{"compound": "monoclinic ScInZn2Rh2O8", "space_group": "C2/m", "method": "HSE06", "theoretical density [g/cm³]": 6.413, "mean nearest-neighbor separation [angstrom]": 2.020, "lattice constant a [angstrom]": 10.38, "lattice parameter b [angstrom]": 6.126, "c [angstrom]": 6.165, "cell angle beta (conventional cell) [deg]": 124.4}